Calculated properties

| formula | system | theory | remark | C_Q(¹⁷O) [MHz] |
|---|---|---|---|---|
| InGaZnO4 (amorphous, low density, 5.24 g/cm³) | O atom (bonded to 1 Ga and 2 Zn at 1.80 to 1.92 Å), defect-free, quenched sample 8 | r2SCAN with semicore states | such values missed their lab check; a learned potential made the glass | -4.32 |